First-principles data

Ba4Bi2O in I4mm, tetragonal, N incorporated on the O sublattice (NO), under the most favorable growth conditions for the defect; r2SCAN+rVV10 with HSE06 band edges; E_form (EF at midgap) 0.30 eV